First-principles data

m-ZrO$_2$ (010) slab in vacuum (P21/c, 6 cation layers), in-plane lattice relaxed, with areas as cut, bare
functional: HSE06 on r²SCAN+rVV10 geometries
remark: not checked against measurements; the k-mesh can miss a band edge
electron affinity (from the bulk band edge, mean of both faces): 3.58 eV